Computed values

crystal, system, method, remark, thermodynamically stable charge state for all Fermi levels in the Si₀.₅Ge₀.₅ gap [e]
an O vacancy near the interface of SiO2 on Si0.5Ge0.5(001) strained to Si, "4.2 Å into the amorphous SiO2 from interface 1, at a site bonded to 2 Si", r²SCAN, one site in one model; shallow levels aren't counted, 0.00